DFT results

Cl_Ni substitutional defect at the (110) twin boundary of MnP-type NiSi, 1.47 solute atoms per nm² by RPBE (remark: not checked against measurements) -> minimum E_seg with respect to an equivalent bulk NiSi site (negative if bound) -1.16 eV